First-principles data

excess Sb atom in non-crystalline ZrB$_2$, atom relaxed after insertion at the largest voids, unweighted mean over sites | DFT-r2SCAN (remark: a learned potential made the glass) | Bader charge of Sb (at rest) -0.57 e | Bader volume of Sb (at rest) 23.2 Å³ | magnetic moment of Sb (at rest) 0 μB | distance from Sb to its nearest atom (at rest) 2.33 Å
HfSiO4 (space group I41/amd), P on Si's site next to Ti on Hf's site, charge 0, spin 1/2, about C2v symmetry, nucleus: O with 1 Si at 1.63 Å, 1 Ti at 2.09 Å and 1 Hf at 2.21 Å, 2.09 Å from the atom with the most spin, mean of 2 alike | PBEsol on HSE06 geometries (remark: the sign means little, as η is near 1) | quadrupole coupling eQVzz/h of ¹⁷O -2.50 MHz
m-zirconium oxide, missing O atom complexed with Nb substituting for Zr, charge state -2, total spin 1/2, O site with CN = 4 (avg. O–Zr 2.21 Å), point group ≈ C1 | DD-PBE0 on HSE06 geometries | net spin on all the Nb atoms 0.85 electrons | net spin on all the O atoms 0.19 electrons | net spin on all the Zr atoms -0.04 electrons
4H-SiC (11$\bar{2}$0) surface with the remaining sites H-covered, reaction H(g) + CH3* → CH4(g) (abstraction by a radical) at a surface Si atom, H on an adjacent C, 1.07 nm² surface cell | rev-vdW-DF2//r2SCAN+rVV10 (remark: not checked against measurements) | adsorption energy before reaction (negative if bound) -0.03 eV | reaction energy (from the separated reactants to the adsorbed products, before desorption) -1.30 eV | desorption energy of the gaseous product 0.13 eV
amorphous Al$_2$O$_3$/amorphous InGaZnO$_4$ heterostructure, In atom (bonded to 4 O at 2.07 to 2.25 Å; 2.3 Å from the defect's centre; 5.9 Å into the amorphous InGaZnO4 from the other interface) at an O vacancy (charge +2; 6.4 Å into the amorphous InGaZnO4 from the interface) in a stack | HSE06 ΔSCF (remark: atoms' shifts narrowly missed their lab check; one small model of the interface; includes a wider rearrangement of the stack; atoms move off their sites; the defect has rebonded away from its first site) | core-level In 3d binding-energy shift (relative to the same atom without the defect) 0.93 eV
amorphous indium gallium zinc oxide with an atomic ratio of In:Ga:Zn = 2:3:1, O atom (bonded to 1 In and 2 Ga; to 2 In and 2 Ga without the defect; 2.56 Å from the defect) at interstitial H (charge -1; as a hydroxyl; nearest metals Zn at 2.4 Å, In at 2.5 Å, In at 2.5 Å, Ga at 2.7 Å and Ga at 2.7 Å) | LAK on r2SCAN geometries (remark: such values missed their lab check; a learned potential made the glass; metals trap two of the electrons, and in HSE06 such forms are almost never as stable as charge +1) | quadrupole coupling C_Q of ¹⁷O 3.27 MHz
a-InGaZnO$_4$ (6.9 OH/nm²), band of the rock of CH3 bonded to Al (the higher in wavenumber of 2 such; 2 modes per cell) at the reacting site after the step O-H* + AlMe3 → O-AlMe2* + CH4, supercell cross-section 1.2 nm² | r2SCAN+rVV10 (remark: not checked against measurements; one small patch, and a learned potential made the glass; the product may have lower forms) | infrared intensity (per cell, field normal to the surface) 24 km/mol
protolytic elimination of HCl from Sn(CH$_3$O)Cl + CH$_3$OH to form Sn(CH$_3$O)$_2$ in the gas phase | CCSD(T)//ωB97X-D3(BJ) | reaction enthalpy at 298 K 61.6 kJ/mol
monoclinic hafnium dioxide, Cu interstitial defect complexed with Ca substituting for Hf, charge 0, spin 1/2, about C1 symmetry, nucleus: Hf with 7 O at 2.00 to 2.27 Å, 3.74 Å from the atom with the most spin | DFT-HSE06 | net spin on the atom (in its Voronoi cell) 0.003 electrons | net d spin on the atom (in its PAW sphere) 0.002 electrons
non-crystalline In-Ga oxide of metal composition In:Ga = 3:1, O atom (of a hydroxyl; neighbours Ga at 1.91 Å (which has 4 O), In at 2.23 Å (6 O); H at 0.995 Å; 1.0 Å from the defect) at interstitial H (charge -1; as a hydroxyl; nearest metals Ga at 2.3 Å, In at 2.7 Å, In at 2.8 Å, In at 2.9 Å and In at 3.1 Å) | LAK ΔSCF on r2SCAN geometries (remark: a learned potential made the glass; metals trap two of the electrons, and in HSE06 such forms are almost never as stable as charge +1; includes a lasting rearrangement of the glass; without the cell's charged background, about 0.2 eV higher per unit of positive charge) | core-level O 1s binding-energy shift (relative to its element's mean in the defect-free film) 0.71 eV
amorphous In-Ga oxide (In:Ga = 1:5), In atom (neighbours O at 2.07, 2.10, 2.12, 2.20, 2.39 and 2.44 Å; nearest metal Ga at 2.98 Å), defect-free, quenched sample 5 | HSE06 ΔSCF on r2SCAN geometries (remark: not checked against measurements; a learned potential made the glass) | core-level In 3d binding-energy shift (relative to its element's mean in the defect-free film) 0.06 eV
CH$_2$CH$_2$I adsorbed on CO-precovered Ru(0001) with 9.8 CO per nm², cell cross-section 1.02 nm^2 | rev-vdW-DF2 (remark: an adsorbed state may be short-lived) | shortest bond from adsorbate C to surface Ru 2.18 Å | shortest bond from adsorbate H to surface Ru 1.85 Å | shortest bond from adsorbate I to surface Ru 2.78 Å | longest C-H bond length within the adsorbate 1.16 Å | C-C bond length within the adsorbate 1.51 Å | C-I bond length within the adsorbate 2.16 Å
aqueous-phase hydrolysis of the Y-O linkage by water in the Y(OH)F(H$_2$O)-OY(OH)$_2$(H$_2$O) cluster representing Y$_2$O$_3$, microsolvated by 3 additional waters, hydrolysis in pure water | ωB97M-V/C-PCM//B3LYP-D4 (remark: this method missed its lab check; includes the metal's uptake of water; the metal may hold too few waters; forms with a further bridge, which can be much lower, were left out) | Gibbs energy of the transition state relative to the separated reactants (Y-O breaks, 25 °C) -77.0 kJ/mol | Gibbs energy of the product complex relative to the separated reactants (25 °C) -87.1 kJ/mol
titanium (Ti) (space group P6$_3$/mmc), substrate-free layer, 1.78 nm thick, parallel to the (10$\bar{1}$0) plane, 14 atomic layers, both surfaces Ti-terminated and cleaved 0.85 Å above the next layer, T = 300 K, transport along [1$\bar{2}$10] | RPBE on rescaled r2SCAN geometries (remark: not checked against measurements; functionals differ widely on its moments) | ballistic conductance per width 14.5 G₀/nm | ballistic conductance per cross-sectional area 0.623 ×10¹⁵ S/m² | ratio to the bulk's ballistic conductance per area 1.01 | ratio to the bulk's conductivity (at the same constant relaxation time) 0.848 | share of the ballistic conductance in the majority spin channel 56 %
a-GeS$_2$, one NH3 molecule | rev-vdW-DF2 on r2SCAN+rVV10 geometries (remark: not checked against measurements; a learned potential made the glass; in some cells one of the path's saddles is unconfirmed, so the barrier may be too low, or a lower path may be missing, or the barrier is only a lower bound for its path, or the top is approximate, as no saddle converged) | barrier to permeation (highest point of the easiest path through the glass, relative to the free gas, median over 5 cells) 0.00 eV | barrier to diffusion (highest point of the easiest path through the glass, relative to the lowest site, median over 5 cells) 0.90 eV
shorted FeCAP made of (001)-oriented Pca21 Hf$_{0.5}$Zr$_{0.5}$O$_2$ and (111)-oriented, nitrogen-terminated HfN electrodes, abrupt monodomain MFM stack, ordered alloy of 8 cation layers, rs-HfN strained to the ferroelectric's lattice, P with respect to cubic fluorite | PBEsol on r2SCAN+rVV10 geometries (remark: the same calculation in r2SCAN+rVV10 missed its lab check; the electrode is strained by up to 5.3%; an electrode reconstructed; sensitive to spin; includes any change in the interface's bonding) | change in the electron barrier on polarization switching (pointing away from the electrode minus toward it) 0.64 eV
amorphous Ga-Zn oxide (Ga:Zn = 1:2), Ga atom (with a share of the trapped electrons; neighbours O at 1.83, 1.85 and 1.88 Å; nearest metal Zn at 2.70 Å; 1.62 Å from the defect) at an O vacancy (charge 0; the missing O was bonded to 1 Ga and 2 Zn; nearest metals Zn at 1.6 Å, Zn at 1.6 Å, Ga at 1.6 Å, Zn at 3.3 Å and Zn at 3.4 Å) | LAK on r2SCAN geometries (remark: such values missed their lab check; a learned potential made the glass; the sign means little, as η is near 1) | quadrupole coupling C_Q of ⁷¹Ga 5.5 MHz | field-gradient asymmetry η 0.94
(001)-oriented SrNbO$_3$/P4mm-KNbO$_3$/SrNbO$_3$ heterostructure with SrO-terminated electrodes under short-circuit boundary conditions, 17 cation planes thick, ending in NbO2, cubic perovskite SrNbO3 strained to fit the film, started as one domain, polarity named as it started | r2SCAN+rVV10 (remark: not checked against measurements; the film split into two opposed domains, so its polarization and field are only means; sensitive to the k-mesh; carriers spilled into the film in r2SCAN+rVV10, so barriers and fields reflect a pinned band edge, not the interface; rough, as the potential in the film isn't linear) | out-of-plane electric field in the film (negative if it opposes the polarization) 0.3 MV/cm
HfZrO4 (space group Pc), Co on Hf's site, polar orthorhombic phase, Hf and Zr in alternate (001) planes, charge -2, spin 3/2, about C1 symmetry, nucleus: Co with 6 O at 2.08 to 2.28 Å, part of the defect and with the most spin | DD-PBE0 on HSE06 geometries (remark: transition-metal guests' couplings missed their lab check; the orbital term is left out, and may be large) | isotropic ⁵⁹Co hyperfine coupling a -163 MHz | axial ⁵⁹Co hyperfine coupling b (A∥ = a + 2b) -9.61 MHz
zincblende zinc telluride, Si substituting for Zn, uncharged, Si shifted off its lattice site, akin to an interstitial next to a vacancy, 1E20 defects per cm³ | r2SCAN + T-matrix and Boltzmann transport (remark: this method missed its lab check) | lattice thermal conductivity at 300 K (free paths limited by boundaries to 20 nm) 2.26 W/(m K) | lattice thermal conductivity at 300 K (free paths limited by boundaries to 100 nm) 4.08 W/(m K) | lattice thermal conductivity at 300 K (free paths limited by boundaries to 1000 nm) 7.35 W/(m K)
beta-trisilicon tetranitride, missing N atom complexed with Hf substituting for Si, 3-coordinate N site, mean N–Si bond length 1.73 Å, spin-only moments 0 μB (charge +1) and 1 μB (charge 0) | DFT-r2SCAN (remark: such values missed their lab check) | relaxation energy (charge +1, from the geometry of charge 0) 0.77 eV | Huang Rhys factor (charge +1, from the geometry of charge 0) 18 | effective phonon energy (charge +1, along the +1/0 configuration coordinate) 33 meV | relaxation energy (charge 0, from the geometry of charge +1) 0.82 eV | Huang Rhys factor (charge 0, from the geometry of charge +1) 19 | effective phonon energy (charge 0, along the +1/0 configuration coordinate) 36 meV
ClF$_3$ on an initially clean (110) surface of InP, coverage 0.68 per nm², reacted: split into Cl (on In and P), 2 × F (on In) and F (on P), 3 Cl-F bonds opened | rev-vdW-DF2//r2SCAN+rVV10 (remark: the same calculation in r2SCAN+rVV10 missed its lab check; other products may be lower) | reactive adsorption energy from the gas (negative if exothermic) -8.11 eV
ordered In$_{0.25}$Al$_{0.75}$P (space group P$\bar{4}$3m), Ni substituting for In, ordered phase of the alloy, optimal growth conditions for incorporation, chemical potentials of -0.66 eV (Ni) and -0.45 eV (In) relative to their elemental references | r2SCAN with HSE06 band edges (remark: not checked against measurements) | formation energy with Fermi level at valence band top (charge 0) 1.97 eV | formation energy with Fermi level at valence band top (charge -1) 2.97 eV | formation energy with Fermi level at valence band top (charge -2) 5.14 eV | formation energy with Fermi level in mid gap 1.77 eV
non-crystalline Ga-Zn oxide of metal composition Ga:Zn = 1:1, O atom (bonded to 2 Ga and 1 Zn; 3.46 Å from the defect) at interstitial H (charge -1; as H on metal; nearest metals Ga at 1.5 Å, Zn at 2.1 Å, Ga at 2.7 Å, Zn at 2.9 Å and Ga at 3.1 Å) | DFT-r2SCAN (remark: not checked against measurements; a learned potential made the glass; usually not the lowest form at this charge; includes a lasting rearrangement of the glass; without the cell's charged background, about 0.2 eV higher per unit of positive charge; with the core hole its sign may differ) | initial-state O 1s binding-energy shift (relative to its element's mean in the defect-free film) 0.06 eV | initial-state O 1s binding-energy shift (relative to the same atom without the defect) 0.01 eV
amorphous indium gallium zinc oxide with an atomic ratio of In:Ga:Zn = 1:1:2, Ga atom (bonded to 4 O; 3.63 Å from the defect) at interstitial H (charge -1; as H on metal; nearest metals Zn at 1.7 Å, In at 2.0 Å, In at 2.8 Å, Zn at 3.1 Å and Ga at 3.4 Å) | DFT-r2SCAN (remark: such values missed their lab check; a learned potential made the glass; usually not the lowest form at this charge) | quadrupole coupling C_Q of ⁷¹Ga 17.3 MHz | field-gradient asymmetry η 0.34
PtSe$_2$ under SnSSe (Se-Sn-S from the bottom), AbC AcB-stacked bilayer, stacking listed bottom to top, anions in uppercase, layers strained to a common in-plane lattice constant | rev-vdW-DF2 (remark: not checked against measurements; sensitive to the choice of valence shells) | interlayer spacing between the facing atomic planes 2.926 Å
third transition state in the aqueous cleavage of the Ge-Ge bond of Ge(GeH3)(OH)2-GeH3 (a cluster model of germanium) by HF2⁻, no further explicit waters, etchant at 1 mol/L, associative path; at this point: 2 H transfers | B3LYP-D4/C-PCM | Ge-Ge distance (bond to the leaving group) 4.170 Å | magnitude of the imaginary frequency 1353 cm-1
hydroxylated α-cristobalite SiO$_2$(101) (single silanols, 4.9 OH/nm²), surface O atom (bonded to H and Si, and to Mg of the adsorbate; level with the adsorbate-free surface's top heavy atom; one of 2 alike) beside the adsorbed product of the step O-Mg(C5H5)* + O3 → O-Mg(C5H5O3)* (earlier: MgCp2 binds at O-H and loses Cp as CpH), adsorbed at a surface density of 0.61 × 10¹⁴ per cm² | r2SCAN ΔSCF on r2SCAN+rVV10 geometries (remark: its lab check passed, but had no case like this; the product may have lower forms) | core-level O 1s binding energy (from the vacuum level of the adsorbate-free surface, calibrated to one measured line) 539.09 eV | core-level O 1s binding-energy shift (relative to the substrate's own line) 1.12 eV | initial-state part of the O 1s shift (relative to the substrate's own line) 0.69 eV | final-state (screening) part of the O 1s shift (relative to the substrate's own line) 0.43 eV
beta-Ga$_2$O$_3$ (C2/m) containing 3.2×10²¹ selenium atoms per cubic centimeter in place of 5.56% of its oxygen atoms, supercell with periodic neutral dopants, site neighbouring 3 Ga with 1 at tetrahedral sites, lattice constants from r2SCAN for the undoped host, no spin-orbit | DFT-r2SCAN (remark: not checked against measurements) | shift of the conduction band edge on doping (aligned at the host's cores) 0.268 eV | spectral weight kept by the conduction band edge 92 % | share of the conduction band edge on Se 2.9 %
clean Pt(111) surface, Pt atom (in C9H15Pt; bonded to 8 C) of the adsorbed product of the step Pt(MeCp)Me3 → C9H15Pt* + H* (Pt(MeCp)Me3 dissociates at a C-H bond of the ring's methyl), adsorbed at a surface density of 0.94 × 10¹⁴ per cm² | r2SCAN ΔSCF on r2SCAN+rVV10 geometries (remark: its lab check passed, but had no case like this; the program warned about the relaxation's electronic state; the product may have lower forms; less sure for a transition metal in a compound) | initial-state part of the Pt 4f7/2 shift (relative to the substrate's own line) 0.99 eV
Si$_2$H$_6$ adsorbed on the mixed cobalt/silicon-terminated (100) face of CoSi already covered with 3.4 CO species per square nanometer, cell cross-section 1.17 nm^2 | rev-vdW-DF2 (remark: this method missed its lab check on clean surfaces; it may split as it lands) | adsorption energy (negative if bound) -2.31 eV
bare rutile SnO2(110), ordered monolayer of the carboxylic acid C5H10O2 (R-COOH → RCOO* + H*, R = butyl, H* on a surface anion) | BEEF-vdW on rev-vdW-DF2 geometries (remark: not checked against measurements; sensitive to the slab's thickness; a small difference, which magnifies errors; at one density or more, not every molecule is bonded to the surface; at one density or more, protons moved, so the layer isn't quite the equation's product) | reaction energy per added molecule (on going from 3.11 to 4.66 per nm², negative if favourable) -0.7 eV